DFT results

[r2SCAN+D3(BJ)-ATM] MoP (P3m1, trigonal), F_P defect, 1 in 18: substitutional energy = 1.09 eV
[r2SCAN] Mn2CoGe (F-43m, cubic), Re_Ge defect, 1 in 8 (remark: doubtful): density of states within about 0.4 eV of the Fermi energy = 0.640 states/eV per atom, spin polarisation in the vicinity of the Fermi level = -15.29 %, total spin moment per cell = 38 μ_B, largest local spin magnetic moment μ_spin = 3.722 μ_B